Within HSE06 on r2SCAN geometries, an In atom (bonded to 6 O; to 5 O without the defect; 2.07 Å from the defect) at an O vacancy (charge +2; the missing O was bonded to 3 In and 1 Ga; nearest metals Ga at 1.8 Å, In at 2.1 Å, In at 2.1 Å, In at 2.6 Å and Ga at 3.8 Å) in amorphous In-Ga oxide (In:Ga = 2:1) (remark: such values missed their lab check, which had only other elements; a learned potential made the glass; includes a lasting rearrangement of the glass) is found to have a ¹¹⁵In C_Q of -182 MHz.